SrPdScSe₃ (Cmcm, no. 63) | r2SCAN meta-GGA | resistivity × MFP, worst axis 117 ×10⁻¹⁶ Ω m²
Ca₃Au₂As (P3̄m1, no. 164) | r2SCAN meta-GGA | resistivity × MFP, worst axis 23.3 ×10⁻¹⁶ Ω m²